Simulation summary

- RhCoZr2 in Pmc2_1: r²SCAN orbital-resolved DOS at E_F for Zr 4d (eV⁻¹ per Zr atom) 0.50, orbital-resolved DOS at E_F for Co 3d (eV⁻¹ per Co atom) 0.34, orbital-resolved DOS at E_F for Rh 4d (eV⁻¹ per Rh atom) 0.16
- Cu6TaVSe8 in P-4m2: r²SCAN B_0 39 GPa
- Ba2InZrO6 in Fm-3m: HSE theoretical energy band gap 0.0 eV
- Fe2Na3S4 in Pnma: r²SCAN Fe 3d PDOS per atom integrated over occupied states 6.3, centroid of the occupied Fe 3d PDOS (E_VBM = 0) -3.32 eV, S 3p PDOS per atom integrated over occupied states 5.1, centroid of the occupied S 3p PDOS (E_VBM = 0) -2.57 eV
- Zn2Pd2La in I4/mmm: r²SCAN reflectance at 450 nm 50 %, reflectance at 550 nm 50 %, reflectance at 633 nm 56 %, reflectance at 650 nm 59 %
- InPO3 in P-42_1c: r2SCAN+rVV10 shifted to the HSE06 gap long-wavelength refractive index 1.98, electronic contribution to the dielectric constant 3.91, n at 589 nm 2.08, optical anisotropy Δn in the long-wavelength limit 0.024, birefringence value (Δn) at λ = 589 nm 0.052, V_d 12
- AlAgY4 in P4/mmm: r²SCAN density of states at the Fermi level 0.63 per eV per atom
- TlGeIrO6 in P-31c: r²SCAN hole eff. mass (ab plane) 0.66 m0, c-axis hole effective mass 10 m0